1. DyNiGe (No. 62): r²SCAN resistivity rise at 300 K 0.35 % per K, resistivity at 77 K 7.7 μΩ cm, resistivity of 8nm wire along best of three axes at 300 K 42 μΩ cm, current weighted mean free path at 300 K 4.4 nm, Drude lifetime at 300 K 8.8 fs, electronic thermal conductivity by Wiedemann Franz at 300 K 17 W/(m K)
2. LuAgSn (No. 189): r²SCAN resistivity rise at 300 K 0.35 % per K, resistivity at 77 K 9.4 μΩ cm, resistivity of 8nm wire along best of three axes at 300 K 54 μΩ cm, current weighted mean free path at 300 K 16 nm, Drude lifetime at 300 K 31 fs, electronic thermal conductivity by Wiedemann Franz at 300 K 16 W/(m K)
3. Sc2SbSe (No. 59): r²SCAN resistivity rise at 300 K 0.37 % per K, resistivity at 77 K 3.1 μΩ cm, resistivity of 8nm wire along best of three axes at 300 K 31 μΩ cm, current weighted mean free path at 300 K 9.0 nm, Drude lifetime at 300 K 18 fs, electronic thermal conductivity by Wiedemann Franz at 300 K 30 W/(m K)
4. ScZrNi2Al4 (No. 38): r²SCAN resistivity rise at 300 K 0.38 % per K, resistivity at 77 K 2.2 μΩ cm, resistivity of 8nm wire along best of three axes at 300 K 24 μΩ cm, current weighted mean free path at 300 K 15 nm, Drude lifetime at 300 K 24 fs, electronic thermal conductivity by Wiedemann Franz at 300 K 40 W/(m K)
5. SmCuCd (No. 189): r²SCAN resistivity rise at 300 K 0.34 % per K, resistivity at 77 K 8.1 μΩ cm, resistivity of 8nm wire along best of three axes at 300 K 31 μΩ cm, current weighted mean free path at 300 K 4.3 nm, Drude lifetime at 300 K 7.9 fs, electronic thermal conductivity by Wiedemann Franz at 300 K 19 W/(m K)
6. Sc3Cu4Ge2Si2 (No. 71): r²SCAN resistivity rise at 300 K 0.38 % per K, resistivity at 77 K 2.0 μΩ cm, resistivity of 8nm wire along best of three axes at 300 K 35 μΩ cm, current weighted mean free path at 300 K 20 nm, Drude lifetime at 300 K 31 fs, electronic thermal conductivity by Wiedemann Franz at 300 K 46 W/(m K)
7. Ni3Ti-type ZrPd3: r²SCAN resistivity rise at 300 K 0.36 % per K, resistivity at 77 K 2.3 μΩ cm, resistivity of 8nm wire along best of three axes at 300 K 51 μΩ cm, current weighted mean free path at 300 K 30 nm, Drude lifetime at 300 K 38 fs, electronic thermal conductivity by Wiedemann Franz at 300 K 49 W/(m K)
8. Pd15P2 (No. 148): r²SCAN resistivity rise at 300 K 0.35 % per K, resistivity at 77 K 3.7 μΩ cm, resistivity of 8nm wire along best of three axes at 300 K 47 μΩ cm, current weighted mean free path at 300 K 13 nm, Drude lifetime at 300 K 28 fs, electronic thermal conductivity by Wiedemann Franz at 300 K 38 W/(m K)
9. V2AlC MAX phase (No. 194): r²SCAN resistivity rise at 300 K 0.46 % per K, resistivity at 77 K 1.1 μΩ cm, resistivity of 8nm wire along best of three axes at 300 K 22 μΩ cm, current weighted mean free path at 300 K 7.0 nm, Drude lifetime at 300 K 16 fs, electronic thermal conductivity by Wiedemann Franz at 300 K 40 W/(m K)
10. La3NiPd2Sn3 (P-62m): r²SCAN resistivity rise at 300 K 0.35 % per K, resistivity at 77 K 8.5 μΩ cm, resistivity of 8nm wire along best of three axes at 300 K 36 μΩ cm, current weighted mean free path at 300 K 14 nm, Drude lifetime at 300 K 29 fs, electronic thermal conductivity by Wiedemann Franz at 300 K 17 W/(m K)
11. ThTc2 (No. 194): r²SCAN resistivity rise at 300 K 0.35 % per K, resistivity at 77 K 12 μΩ cm, resistivity of 8nm wire along best of three axes at 300 K 59 μΩ cm, current weighted mean free path at 300 K 2.4 nm, Drude lifetime at 300 K 5.6 fs, electronic thermal conductivity by Wiedemann Franz at 300 K 12 W/(m K)
12. Ca3Al2Ge2 (Immm): r²SCAN resistivity rise at 300 K 0.37 % per K, resistivity at 77 K 7.4 μΩ cm, resistivity of 8nm wire along best of three axes at 300 K 52 μΩ cm, current weighted mean free path at 300 K 8.4 nm, Drude lifetime at 300 K 15 fs, electronic thermal conductivity by Wiedemann Franz at 300 K 15 W/(m K)
13. Ti3CuO (No. 63): r²SCAN resistivity rise at 300 K 0.37 % per K, resistivity at 77 K 13 μΩ cm, resistivity of 8nm wire along best of three axes at 300 K 53 μΩ cm, current weighted mean free path at 300 K 2.0 nm, Drude lifetime at 300 K 6.7 fs, electronic thermal conductivity by Wiedemann Franz at 300 K 8.3 W/(m K)
14. Sr2Ni3CuSi2 (No. 156): r²SCAN resistivity rise at 300 K 0.37 % per K, resistivity at 77 K 1.5 μΩ cm, resistivity of 8nm wire along best of three axes at 300 K 13 μΩ cm, current weighted mean free path at 300 K 12 nm, Drude lifetime at 300 K 17 fs, electronic thermal conductivity by Wiedemann Franz at 300 K 68 W/(m K)
15. AsTe (No. 225): PBEsol+SOC resistivity rise at 300 K 0.35 % per K, resistivity at 77 K 2.2 μΩ cm, resistivity of 8nm wire along best of three axes at 300 K 15 μΩ cm, current weighted mean free path at 300 K 5.8 nm, Drude lifetime at 300 K 3.6 fs, electronic thermal conductivity by Wiedemann Franz at 300 K 67 W/(m K)
16. MgAl2Si2 (No. 164): r²SCAN resistivity rise at 300 K 0.39 % per K, resistivity at 77 K 9.8 μΩ cm, resistivity of 8nm wire along best of three axes at 300 K 120 μΩ cm, current weighted mean free path at 300 K 11 nm, Drude lifetime at 300 K 20 fs, electronic thermal conductivity by Wiedemann Franz at 300 K 10 W/(m K)
17. TiNb4Mn5 (No. 123): r²SCAN resistivity rise at 300 K 0.39 % per K, resistivity at 77 K 0.62 μΩ cm, resistivity of 8nm wire along best of three axes at 300 K 21 μΩ cm, current weighted mean free path at 300 K 26 nm, Drude lifetime at 300 K 36 fs, electronic thermal conductivity by Wiedemann Franz at 300 K 120 W/(m K)
18. Sc4Ni3Rh (No. 47): r²SCAN resistivity rise at 300 K 0.36 % per K, resistivity at 77 K 1.6 μΩ cm, resistivity of 8nm wire along best of three axes at 300 K 18 μΩ cm, current weighted mean free path at 300 K 9.9 nm, Drude lifetime at 300 K 16 fs, electronic thermal conductivity by Wiedemann Franz at 300 K 78 W/(m K)
19. ZrNi2Si2 (No. 139): r²SCAN resistivity rise at 300 K 0.38 % per K, resistivity at 77 K 1.6 μΩ cm, resistivity of 8nm wire along best of three axes at 300 K 17 μΩ cm, current weighted mean free path at 300 K 8.6 nm, Drude lifetime at 300 K 14 fs, electronic thermal conductivity by Wiedemann Franz at 300 K 59 W/(m K)
20. TiPt8 (No. 139): r²SCAN resistivity rise at 300 K 0.35 % per K, resistivity at 77 K 2.3 μΩ cm, resistivity of 8nm wire along best of three axes at 300 K 21 μΩ cm, current weighted mean free path at 300 K 7.8 nm, Drude lifetime at 300 K 11 fs, electronic thermal conductivity by Wiedemann Franz at 300 K 60 W/(m K)
21. Sc2HfAl9 (P4/mmm): r²SCAN resistivity rise at 300 K 0.40 % per K, resistivity at 77 K 0.84 μΩ cm, resistivity of 8nm wire along best of three axes at 300 K 30 μΩ cm, current weighted mean free path at 300 K 17 nm, Drude lifetime at 300 K 17 fs, electronic thermal conductivity by Wiedemann Franz at 300 K 78 W/(m K)
22. Ca3LaMg8 (R3m): r²SCAN resistivity rise at 300 K 0.36 % per K, resistivity at 77 K 5.1 μΩ cm, resistivity of 8nm wire along best of three axes at 300 K 52 μΩ cm, current weighted mean free path at 300 K 7.6 nm, Drude lifetime at 300 K 16 fs, electronic thermal conductivity by Wiedemann Franz at 300 K 23 W/(m K)
23. Mg4AuIn2 (No. 139): r²SCAN resistivity rise at 300 K 0.35 % per K, resistivity at 77 K 1.5 μΩ cm, resistivity of 8nm wire along best of three axes at 300 K 17 μΩ cm, current weighted mean free path at 300 K 17 nm, Drude lifetime at 300 K 13 fs, electronic thermal conductivity by Wiedemann Franz at 300 K 94 W/(m K)
24. Cu3Sn (No. 194): r²SCAN resistivity rise at 300 K 0.35 % per K, resistivity at 77 K 1.4 μΩ cm, resistivity of 8nm wire along best of three axes at 300 K 16 μΩ cm, current weighted mean free path at 300 K 15 nm, Drude lifetime at 300 K 13 fs, electronic thermal conductivity by Wiedemann Franz at 300 K 100 W/(m K)
25. La2Ir2Cu (No. 71): PBEsol+SOC resistivity rise at 300 K 0.34 % per K, resistivity at 77 K 11 μΩ cm, resistivity of 8nm wire along best of three axes at 300 K 51 μΩ cm, current weighted mean free path at 300 K 3.5 nm, Drude lifetime at 300 K 7.0 fs, electronic thermal conductivity by Wiedemann Franz at 300 K 15 W/(m K)
26. HoCuGe (No. 186): r²SCAN resistivity rise at 300 K 0.36 % per K, resistivity at 77 K 6.0 μΩ cm, resistivity of 8nm wire along best of three axes at 300 K 69 μΩ cm, current weighted mean free path at 300 K 20 nm, Drude lifetime at 300 K 33 fs, electronic thermal conductivity by Wiedemann Franz at 300 K 21 W/(m K)
27. MgAg2In (No. 225): r²SCAN resistivity rise at 300 K 0.34 % per K, resistivity at 77 K 1.3 μΩ cm, resistivity of 8nm wire along best of three axes at 300 K 20 μΩ cm, current weighted mean free path at 300 K 22 nm, Drude lifetime at 300 K 14 fs, electronic thermal conductivity by Wiedemann Franz at 300 K 120 W/(m K)
28. Ti3SiO (No. 63): r²SCAN resistivity rise at 300 K 0.43 % per K, resistivity at 77 K 2.3 μΩ cm, resistivity of 8nm wire along best of three axes at 300 K 36 μΩ cm, current weighted mean free path at 300 K 7.1 nm, Drude lifetime at 300 K 17 fs, electronic thermal conductivity by Wiedemann Franz at 300 K 24 W/(m K)
29. NdAuIn (No. 189): r²SCAN resistivity rise at 300 K 0.34 % per K, resistivity at 77 K 9.7 μΩ cm, resistivity of 8nm wire along best of three axes at 300 K 30 μΩ cm, current weighted mean free path at 300 K 6.5 nm, Drude lifetime at 300 K 11 fs, electronic thermal conductivity by Wiedemann Franz at 300 K 16 W/(m K)
30. YPd5As (No. 123): r²SCAN resistivity rise at 300 K 0.35 % per K, resistivity at 77 K 3.7 μΩ cm, resistivity of 8nm wire along best of three axes at 300 K 46 μΩ cm, current weighted mean free path at 300 K 17 nm, Drude lifetime at 300 K 23 fs, electronic thermal conductivity by Wiedemann Franz at 300 K 35 W/(m K)
31. Ir3Ge7-type Mo3Sb7: PBEsol+SOC resistivity rise at 300 K 0.35 % per K, resistivity at 77 K 44 μΩ cm, resistivity of 8nm wire along best of three axes at 300 K 280 μΩ cm, current weighted mean free path at 300 K 1.2 nm, Drude lifetime at 300 K 4.9 fs, electronic thermal conductivity by Wiedemann Franz at 300 K 2.9 W/(m K)
32. cubic Laves phase TaCr2: r²SCAN resistivity rise at 300 K 0.38 % per K, resistivity at 77 K 4.4 μΩ cm, resistivity of 8nm wire along best of three axes at 300 K 52 μΩ cm, current weighted mean free path at 300 K 3.4 nm, Drude lifetime at 300 K 7.2 fs, electronic thermal conductivity by Wiedemann Franz at 300 K 19 W/(m K)